Simulation summary

Within SevenNet-0 (machine-learned potential), CdHgSeTe (R3m, No. 160) is found to have a mean atomic volume of 33 Å3/atom.